First-principles data

formula	case	method	remark	cation–anion polar displacement along the film normal in cation plane 2 [angstrom]	cation–anion polar displacement along the film normal in cation plane 3 [angstrom]	cation–anion polar displacement along the film normal in cation plane 4 [angstrom]	cation–anion polar displacement along the film normal in cation plane 5 [angstrom]	cation–anion polar displacement along the film normal in cation plane 6 [angstrom]	cation–anion polar displacement along the film normal in cation plane 7 [angstrom]
short-circuited Mo(110)/Hf0.5Zr0.5O2(001)/Mo(110) capacitor with a polar Pca2_1 film	8 cation planes thick, ordered alloy, bcc Mo strained to fit the film, abrupt single-domain model, polarization counted from cubic fluorite, with 1/6 O removed for each outermost cation at its top interface, polarized toward the top interface, planes counted from the interface that the polarization points away from	r²SCAN+rVV10	not checked against measurements	0.27	0.29	0.29	0.29	0.30	0.30